- Zn4Se3S (P-43m, #215): r2SCAN+rVV10 mass per unit volume 5.09 g/cc, energy above the convex hull of competing phases 7 meV per atom, atomization energy per atom 3.10 eV/atom